Formula; Space group; Method; Remark; Calculated E_gap [eV]
Be1 Nd1 O3 Rb1; P6_3/mmc; HSE06; 4f levels left out; 4.39